First-principles data

formula & symmetry & functional & remark & formation energy from the elements [eV per atom] \\
\hline
rhombohedral cadmium mercury zinc telluride CdHg3ZnTe5 & No. 160 & PBEsol+D3(BJ) & doubtful: it includes the strain energy of another functional's geometry & -0.12 \\
rhombohedral LaRh2NiGa4 intermetallic & No. 166 & PET-OMat-S (machine-learned potential) & - & -0.62 \\
trigonal Nb6CN2 & No. 162 & DFT (PBEsol) & - & -0.91 \\
HfZrIr2W2 & Imm2 & r2SCAN meta-GGA & - & -0.51 \\